| Compound | Space group | System | Method | Remark | Result |
|---|---|---|---|---|---|
| Ge2 S1 Te1 | Cm, monoclinic | (100) in-plane biaxial strain of +0.5% | hybrid DFT (HSE06) | - | V/N 24.5 Å³/atom |
| Se1 Te1 Zn2 | P-4m2, tetragonal | +1.5% uniaxial deformation along [001] | r2SCAN+D3(BJ) | - | E_strain 0.857 meV atom⁻¹; axial stress under uniaxial loading (tensile positive) 0.719 GPa |
| Mg1 N2 Ta1 | R-3m, rhombohedral | - | hybrid DFT (HSE06) | - | density of electronic states g(E) within roughly 0.2 eV on either side of the Fermi level 0.213 states/eV per atom; average electron speed at the Fermi level 8.015 10⁵ m/s |
| Ag1 La1 Pb1 Se1 Te2 | Cmcm, orthorhombic | - | CAM-B3LYP | - | computed lowest direct band-gap energy E_dir 4.421 eV |
| In1 Mg1 Pt1 | I4mm, tetragonal | - | SevenNet-l3i5 (machine-learned potential) | without LO-TO splitting | highest phonon wavenumber at q = 0 (without LO–TO splitting) 262 cm⁻¹ |
| WC-type molybdenum monophosphide | - | +2.4% shear, axes [11-20] and [0001] | DFT (r2SCAN) | - | mean nearest-neighbour (NN) spacing 2.428 angstrom; smallest first-neighbour distance of molybdenum 2.428 angstrom; longest Mo bond length in the first coordination shell 2.479 angstrom |
| Gd3 O1 Sc1 | Pm-3m, cubic | under 6 GPa pressure | PBEsol+SOC | not the ground state | total magnetic moment per atom 4.25 μ_B/atom |
| S1 Sb2 Se1 Te1 | P21/m, monoclinic | - | r2SCAN+D3(BJ) | - | V/N 28.9 Å³/atom |
| In3GaSeS3 | Pm | - | HISS+SOC | - | V/N 25.2 Å³/atom |
| Au1 Ta5 | P2/m, monoclinic | - | DFT (LDA) | - | computed E_gap 0.00 eV |
| S1 Te1 Tl1 | P1, triclinic | - | rev-vdW-DF2 | - | computed E_gap 0.52 eV |
| Hf2 N3 V2 | I4/mmm, tetragonal | - | DFT (r2SCAN) | - | formation energy -1.39 eV/atom |